Simulation summary

rev-vdW-DF2 predicts that EtSH adsorbed on W(110), with half a layer of O in threefold hollows (2×1) (associative (non-dissociative) adsorption at 0.88 nm⁻²) (remark: at best metastable, as a reacted form is lower in r2SCAN+rVV10) has a shortest bond from adsorbate S to surface W of 2.44 Å.